DFT results

Compound	Space group	Theory	Calculated lowest direct bandgap [eV]
Hg2Cd2ZnSe5	C2	HSE06	0.93